With PBEsol on HSE06 geometries, we obtain for Ti_Hf in monoclinic HfO2 (P21/c) (charge -1, spin 1/2, about C1 symmetry, nucleus: Ti with 7 O at 2.03 to 2.32 Å, part of the defect and with the most spin) (remark: transition-metal guests' couplings missed their lab check; much of the isotropic part may be the PAW potential's error; the orbital term is left out, and may be large) a ⁴⁷Ti isotropic hyperfine coupling constant of 32.7 MHz. Calculations on interstitial P in zinc-blende InP (F-43m) (charge +2, spin 1/2, about C3v symmetry, nucleus: In with 4 P at 2.55 to 2.57 Å, 5.76 Å from the atom with the most spin) with r²SCAN on HSE06 geometries (remark: this charge is never the stable one; the isotropic part lacks core polarization; in a test radical the isotropic part was over 25% off the all-electron value) yield a ¹¹⁵In isotropic hyperfine constant of 34.8 MHz and an anisotropic ¹¹⁵In hyperfine interaction constant b (A∥ = a + 2b) of 6.36 MHz. Calculations on HI* + Cl* → HCl* + I* on Cu(111) with harmonic transition-state theory on r²SCAN+rVV10//rev-vdW-DF2 (remark: the same calculation in rev-vdW-DF2 missed its lab check on barriers; no saddle, as the path falls straight to the products) yield a log10 of the site-normalized forward rate constant in s⁻¹ at unit coverages, 200 °C of 12.8, a log10 of the site-normalized forward rate constant in s⁻¹ at unit coverages, 300 °C of 12.6, a log10 of the site-normalized forward rate constant in s⁻¹ at unit coverages, 400 °C of 12.4 and a log10 of the reverse reaction rate per site in s⁻¹ at unit coverages and 300 °C of 8.3. Calculations on one Mn atom on free-standing monolayer 1H-WSe2 with a vacancy of one W and three of its Se neighbours (cut from the upper face) (where it lands from above) with r²SCAN+rVV10 (remark: this method missed its lab check) yield a height above the mid-plane of the sheet of 0.00 Å. Calculations on interstitial O in wurtzite GaN (P63mc) (neutral, 1e20 defects/cm³, averaged over directions) with r²SCAN + T-matrix and Boltzmann transport (remark: this method missed its lab check; rough, as an atom is too loosely held to be harmonic) yield a κph at T = 200 K of 130 W m⁻¹ K⁻¹, a κph at T = 400 K of 80.7 W m⁻¹ K⁻¹ and a κph at T = 600 K of 60.3 W m⁻¹ K⁻¹. Calculations on the gas-phase EI fragmentation RhBr(CO) + e⁻ → [Rh(CO)]⁺ + Br + 2e⁻ with r²SCAN-D4//ωB97X-D3(BJ) (remark: not checked against measurements) yield an Eth (thermochemical, 0 K) of 10.97 eV. Calculations on the band of the Si-H stretch of SiH bonded to three Si (one mode per cell) at the reacting site after the step SiH3Cl(g) → SiH2Cl* + H* (at the two atoms of one dimer (bare Si and bare Si)) on clean Si(001)-2×1 (2.4 nm² cell) with PBEsol (remark: not checked against measurements; the product may have lower forms) yield an out-of-plane IR intensity per cell of 7.3 km/mol. With r²SCAN+rVV10//rev-vdW-DF2, we obtain for the surface reaction CHNH_ads → CH_ads + NH_ads over Mo(321) (remark: the same calculation in rev-vdW-DF2 missed its lab check) a forward activation barrier from the adsorbed reactant of 0.60 eV. With r²SCAN+rVV10, we obtain for acetic acid adsorbed on α-cristobalite SiO2(101) with 4.9 F per nm² (coverage 0.61 per nm², intact) a net Bader charge of the adsorbate of 0.02 e and a VL shift upon adsorption of -0.37 eV. Calculations on the reaction O-H* + MoCl5 → O-MoCl4* + HCl at a full inhibitor layer of (dimethylamino)trimethylsilane (bound by SiMe3(NMe2) + H* → SiC3H9* + C2H7N; 3.4 per nm²), less one molecule per cell, on OH-terminated amorphous TiO2 (4.1 OH nm⁻²) (1.46 nm² of surface per supercell) with r²SCAN+rVV10 (remark: not checked against measurements; one patch of a glass that a learned potential made) yield a saddle-point energy relative to the isolated reactants of -0.20 eV, an energy barrier with respect to the adsorbed state of 0.73 eV, a TS energy on the inhibited surface relative to that on the uninhibited surface, each at its best site of 0.78 eV, an energy of the adsorbed products relative to the separated reactants of -1.52 eV and an overall reaction energy, separated reactants to separated products of -1.24 eV. With HSE06 (partly with r²SCAN force constants) + T-matrix and Boltzmann transport, we obtain for Cr_In in ZnInGaO4 (R3m) (ordered host lattice, charge-neutral defect with 3 unpaired electron spins, N_defect = 1 x 10^20 cm^-3) (remark: the same calculation in r2SCAN missed its lab check; leaves out scattering by the defect's spin or reorientation; the real, disordered material conducts heat much less well) a mode-averaged phonon-defect scattering rate at 0.5 THz with only the interatomic force constants (IFCs) perturbed of 0.0019 ns⁻¹, a mode-averaged phonon-defect scattering rate at 1 THz with only the interatomic force constants (IFCs) perturbed of 0.029 ns⁻¹, a mode-averaged phonon-defect scattering rate at 1.5 THz with only the interatomic force constants (IFCs) perturbed of 0.15 ns⁻¹, a mode-averaged phonon-defect scattering rate at 2 THz with only the interatomic force constants (IFCs) perturbed of 0.48 ns⁻¹, a mode-averaged phonon-defect scattering rate at 3 THz with only the interatomic force constants (IFCs) perturbed of 22 ns⁻¹ and a mode-averaged phonon-defect scattering rate at 4 THz with only the interatomic force constants (IFCs) perturbed of 18 ns⁻¹. Calculations on the post-reaction complex for the gas-phase ligand metathesis TiCl4 + Zn(C2H5)2 → Ti(C2H5)Cl3 + Zn(C2H5)Cl (spin singlet) with ωB97X-D3(BJ) yield a molar entropy at 298 K and 1 bar referenced to the isolated reactants of -164.3 J/(mol K), a r_Ti–C (extra reactant–reactant bond) of 2.53 Å, a Ti-C Mayer bond order (extra bond between the reactants) of 0.21, a r_Ti–H (extra reactant–reactant bond) of 2.20 Å, a Ti-H Mayer bond order (extra bond between the reactants) of 0.15 and a r_Cl–Zn (extra reactant–reactant bond) of 2.32 Å.